HSE06 hybrid DFT run on Cd2PI, sheet, on the lattice of Cd2AsI (remark: doubtful) finished: electron affinity = 3.57 eV